[r²SCAN on HSE06 geometries] silicon, complex formed by a substitutional nitrogen impurity and a substitutional sulfur impurity, charge 0, spin 1/2, about C3v symmetry, nucleus: N with 3 Si at 1.83 Å, part of the defect, 4.48 Å from the atom with the most spin (remark: the cell is far too small for this state; sensitive to the k-mesh): C_Q(¹⁴N) = -3.32 MHz, site spin magnetisation (Voronoi-cell integration) = 0.016 electrons
[transition-state theory with Eckart tunneling on ωB97M-V//ωB97X-D3(BJ)] the gas-phase ligand exchange SnCl2 + SiH(CH3)3 → SnHCl + SiCl(CH3)3 (remark: not checked against measurements): log₁₀ reaction probability per collision (100 °C, high-pressure limit) = -14.3, log₁₀ reaction probability per collision (200 °C, high-pressure limit) = -12.5, log₁₀ reaction probability per collision (300 °C, high-pressure limit) = -11.3, log₁₀ reaction probability per collision (400 °C, high-pressure limit) = -10.4
[r²SCAN+rVV10] ferroelectric orthorhombic (Pca2_1) ZrO₂(001) sandwiched between short-circuited Co-terminated CoSi₂(001) electrodes, 8 cation planes thick, fluorite-type CoSi2 strained to fit the film, abrupt single-domain model, polarization counted from cubic fluorite, polarized from bottom to top, with one O moved from the film's outermost layer into the electrode at the bottom interface, one per 53 Å², neutral cell, planes counted from the interface that the polarization points away from (remark: not checked against measurements): avg. cation Bader charge, cation plane no. 7 = 2.68 e, avg. cation Bader charge, cation plane no. 8 = 2.40 e
[PBE0-D3(BJ)//ωB97X-D3(BJ)] reactant complex of the gas-phase protolysis NiH(tmeda)Cl + H2 → NiH2(tmeda) + HCl, triplet; tmeda: tetramethylethylenediamine (remark: not checked against measurements; a ground state's spin is unsure): enthalpy at 298 K with respect to the infinitely separated reactants = -1.9 kJ/mol
[RPBE//r²SCAN+rVV10] otherwise clean GaP(110), reaction SH* → S* + H* (decomposition of an adsorbed fragment; the group's H moves to a surface P atom that is three or more bonds from its site, and its S atom bonds to a surface Ga atom that is two bonds from its site) at two bonded surface atoms (Ga-SH and P-H), 1.25 nm² cell (remark: not checked against measurements): ΔE_rxn = 0.71 eV, reaction energy (to the product, at the best site found) = 0.46 eV
[HSE06] gallium nitride, complex formed by manganese on the gallium site and a gallium vacancy, charge +1, spin 2, about C1 symmetry, nucleus: N with 3 Ga at 1.93 Å, 5.13 Å from the atom with the most spin (remark: a state with opposed spins is lower; the ground state is unsure): principal component of A(¹⁴N) with the smallest absolute value = -0.24 MHz, ¹⁴N principal hyperfine coupling constant (middle by magnitude) = -0.35 MHz, largest-magnitude principal component of the nitrogen-14 hyperfine interaction = 28.0 MHz, core-polarization correction to the ¹⁴N Fermi-contact hyperfine coupling = -9.61 MHz
[r2SCAN] triniobium aluminide (space group Pm3̄n), Cl at a vacancy of Nb near Nb on Al's site (remark: not checked against measurements; the lattice has imaginary phonons in one or more functionals; may not be converged with the cell's size; may depend on the cell's size): E_f − E_f(Cl_Al) = -0.68 eV
[r2SCAN] amorphous In-Zn oxide (In:Zn = 1:2), O atom (bonded to 2 In and 2 Zn; 3.26 Å from the defect) at an O vacancy (charge 0; the missing O was bonded to 2 In and 2 Zn; nearest metals Zn at 2.1 Å, Zn at 2.2 Å, In at 2.3 Å, In at 2.6 Å and Zn at 3.3 Å) (remark: not checked against measurements; a learned potential made the glass; with the core hole its sign may differ): initial-state O 1s core-level binding energy shift relative to the O average in the defect-free film = 0.36 eV, initial-state chemical shift of the O 1s XPS binding energy from the same atom's defect-free value = 0.09 eV
[RPBE//r²SCAN+rVV10] bare monoclinic HfO2(-111), reaction WF6 → WF5* + F* (dissociative adsorption), 1.31 nm² cell (remark: r2SCAN+rVV10 missed its lab check on barriers): activation energy with respect to the adsorbed reactant = 0.27 eV, energy of the transition state above the separated reactants = -0.52 eV, reverse activation barrier E_a(rev) = 0.46 eV
[HSE06 ΔSCF on r²SCAN+rVV10 geometries] hydroxylated α-Al₂O₃(0001) (5.1 terminal OH/nm², 5.1 bridging OH/nm²), O atom (bonded to C, and to Al of the surface) of intact adsorbed acetylacetone (enol), adsorbate coverage of 0.73 per nm² (remark: not checked against measurements; a bond of the surface opens): core-level shift (CLS) of O 1s with respect to O bound to C in the free acetylacetone molecule = 1.29 eV
[LDA] perovskite-structured LaLuO₃, (110)-oriented film under +2% biaxial strain, Pnma phase, pseudocubic axes with a ≤ b (remark: not checked against measurements): lattice parameter a = 4.095 angstrom, cell parameter along the b axis = 4.095 angstrom, lattice parameter c = 4.187 angstrom, volume per formula unit = 70.13 Å^3, mean interoctahedral B–X–B bond angle = 142.4 deg, largest cell-angle deviation Δθ_max from 90° = 2.6 deg
[transition-state theory on HSE06//r²SCAN+rVV10 with r²SCAN+rVV10's prefactor] Pt/1T-SnS₂ monolayer (single adatom) (remark: the same calculation in r2SCAN+rVV10 missed its lab check on barriers): single-path hopping rate in the most favourable direction at 25 °C = 1.5e-18 s⁻¹, single-path hopping rate in the most favourable direction at 100 °C = 2.1e-12 s⁻¹, single-path hopping rate in the most favourable direction at 250 °C = 2.2e-05 s⁻¹, single-path hopping rate in the most favourable direction at 400 °C = 0.17 s⁻¹
[RPBE//r²SCAN+rVV10] La₂O₃ (0001) (hexagonal, hydroxylated, 10.0 OH/nm²), reaction O-H* + TaCl5 → O-TaCl4* + HCl (first ligand exchange), surface supercell of 1.20 nm² (remark: r2SCAN+rVV10 missed its lab check on barriers; a higher saddle may lie on the way; the saddle covers only a later part of the step; the saddle covers only part of the step; the saddle may be that of another motion): ΔE‡_rev (adsorbed products) = 0.13 eV
[r²SCAN with a full core hole] amorphous In-Ga-Zn-O (In:Ga:Zn = 3:2:1), hydroxyl's O at interstitial H (charge +1) (remark: such values missed their lab check; a learned potential made the glass; some sites include a lasting rearrangement of the glass): onset energy of oxygen K-shell absorption (0.25 Mb crossing, 1 eV spectral broadening, calibrated with the measured ZnO peak, average of the 8 atoms with bonds to 2 In and 1 Ga) = 533.63 eV, onset energy of oxygen K-shell absorption (0.25 Mb crossing, 1 eV spectral broadening, calibrated with the measured ZnO peak, average of the 4 atoms with bonds to 2 In and 1 Zn) = 533.19 eV, onset energy of oxygen K-shell absorption (0.25 Mb crossing, 1 eV spectral broadening, calibrated with the measured ZnO peak, average of the 5 atoms with bonds to 1 In and 1 Ga) = 533.58 eV, site-averaged O K-edge XANES centroid (32 sites, range 528–548 eV, broadening 1 eV, aligned to the experimental ZnO peak) = 539.38 eV, lowest O K-edge XAS centroid among 32 sites (528–548 eV window, 1 eV broadening, aligned to the experimental peak of ZnO) = 538.98 eV, max E_centroid across 32 sites for O K-edge XAS (528–548 eV, 1 eV broadening, calibrated on the measured ZnO peak) = 539.97 eV
[PBEsol] F diffusion in bulk hcp Ru (remark: the same calculation in r2SCAN missed its lab check): hopping barrier of interstitial F = 0.45 eV
[r²SCAN on r²SCAN+rVV10 geometries] clean Cu(111), As atom (bonded to 3 N, and to Cu of the surface) of intact adsorbed As(NMe2)3, adsorbate coverage of 1.14 per nm²: ground-state QTAIM charge of As = 1.36 e, net Bader charge of the core-ionized arsenic atom, core-hole charge included = 1.09 e, adsorbate Bader electron gain in the core-hole state (overstates charge transfer) = 0.81
[r²SCAN ΔSCF on r²SCAN+rVV10 geometries] Mo(110) with one threefold-site O atom per two top-layer Mo atoms (2×1 periodicity), Hf atom (in C13H17HfO; bonded to O and 10 C, and to O of the surface) of reacted Hf(MeCp)2Me(OMe) (split into C13H17HfO (on Mo and O) and CH3 (on Mo)), adsorbate coverage of 0.55 per nm² (remark: its lab check passed, but had no case like this; its calibration, in a metal, may not carry over; other products may be lower; less sure for a transition metal in a compound): Hf 4f7/2 core-level binding energy (CLBE, Fermi-level reference, aligned to one measured peak) = 16.22 eV
[HSE06+D3(BJ)] O vacancy near the interface of amorphous SiO₂ on one-layer MoS₂, a-SiO₂ side, 6.5 Å from interface 2, site with 2 Si nearest neighbors (remark: one site in one model; a metastable level; a nearby site is lower; a lower state of another sort isn't counted; includes a wider rearrangement of the stack; not converged with the cell's size; this method missed its lab check): Fermi level at the +2/+1 charge-state crossover, relative to the monolayer MoS₂ VBM = 0.81 eV, (+2/+1) thermodynamic charge transition level referenced to the conduction-band minimum of monolayer MoS₂, positive downward = 1.31 eV, (+2/+1) charge transition level above the VBM of amorphous SiO₂ = 3.55 eV, energy from the +2/+1 transition level up to the amorphous SiO₂ CBM = 3.93 eV
[ωB97X-D3(BJ)] transition state for the gas-phase ligand-exchange reaction Sn(CH₃)₄ + BH₃ → SnH(CH₃)₃ + BH₂CH₃, via the spin-singlet route: length of the breaking Sn–C bond = 2.23 angstrom, order of the breaking tin-carbon bond from Mayer analysis = 0.70, length of the breaking B–H bond = 1.21 angstrom, order of the breaking boron-hydrogen bond from Mayer analysis = 0.85, r_Sn–H (forming bond) = 2.38 angstrom, Mayer's bond order for the nascent tin-hydrogen bond = 0.10
[r2SCAN] amorphous In-Ga-Zn-O (In:Ga:Zn = 2:3:1), O atom (bonded to 2 In and 1 Ga; 3.72 Å from the defect) at an O vacancy (charge +2; the missing O was bonded to 2 Ga and 1 Zn; nearest metals Ga at 1.7 Å, Ga at 2.3 Å, Zn at 2.5 Å, Ga at 3.4 Å and Zn at 3.7 Å) (remark: such values missed their lab check; a learned potential made the glass; includes a lasting rearrangement of the glass): ¹⁷O QCC (C_Q) = 4.83 MHz, quadrupolar asymmetry parameter η_Q = 0.38
[r²SCAN on HSE06 geometries] β-silicon nitride, technetium on the silicon site, charge +2, spin 1/2, about Cs symmetry, nucleus: Si with 4 N at 1.71 to 1.79 Å, 3.16 Å from the atom with the most spin: site spin magnetisation (Voronoi-cell integration) = 0.006 electrons
[r2SCAN] silicon carbide (space group P6₃mc), P_C at the C core of the vacancy-type Frank partial dislocation, 4H polytype, b = 1/4[0001], u = ⟨11-20⟩, stacking-fault plane (0001), lowest-energy core model found, linear defect density 1 per 12.3 Å: distance between P and its closest neighboring atom at the core, charge +1 = 1.81 angstrom, Löwdin atomic charge of P at the dislocation core (defect charge state +1) = 0.62 e, lowest-energy site to core center distance (q = +1) = 0.3 angstrom, ΔV/V (Voronoi) of its most favorable site in the clean core (q = +1) = -14.0 %
[rev-vdW-DF2] CH2CN adsorbed on Al-terminated NiAl(100): net charge of the adsorbed species by Bader analysis = -2.33 e, Δφ on adsorption at 1.0 nm² per adsorbate = -0.02 eV, upper end of the adsorbate's harmonic vibrational spectrum = 3060 1/cm
[r²SCAN+rVV10] hydroxylated (101) face of α-cristobalite SiO₂ with 4.9 OH nm⁻² present as single silanols, band of the O-H stretch of hydrogen-bonded OH bonded to Ge (one mode per cell) at the reacting site after the step Ge-O-H* + HfCl4 → Ge-O-HfCl3* + HCl (earlier: GeCl4 binds at O-H and loses Cl as HCl, then H2O replaces the grafted group's Cl with OH, releasing HCl (three times)), simulation cell of 1.6 nm² (remark: the product may have lower forms): average length of the bonds undergoing the stretching vibration = 0.989 angstrom, axial component of the bond's Cartesian interatomic force constant = 37.7 eV/Å², H···O H-bond distance = 1.70 angstrom